Calculated properties

- monoclinic hafnium oxide, Hf-site Ta (Ta_Hf), charge 0, spin 1/2, about C1 symmetry, nucleus: Hf with 7 O at 2.04 to 2.24 Å, 3.42 Å from the atom with the most spin: PBEsol on HSE06 geometries (remark: hardly checked against measurements for such a metal; the isotropic part lacks core polarization) isotropic ¹⁷⁷Hf hyperfine coupling a 27.2 MHz, axial ¹⁷⁷Hf hyperfine coupling b (A∥ = a + 2b) -0.52 MHz